Simulation summary

r2SCAN meta-GGA run on CuAcOTe (No. 129), (001)-plane biaxial strain: +2%, cell clamped out of plane finished: static permittivity = 20
GGA-PBEsol run on TeSeO6 (No. 148) (remark: doubtful) finished: static permittivity = 19
r2SCAN meta-GGA run on Tl2Y2SSe3 (No. 156) finished: static permittivity = 22
GGA-PBEsol run on Bi4MgO8 (No. 2) (remark: doubtful) finished: static permittivity = 37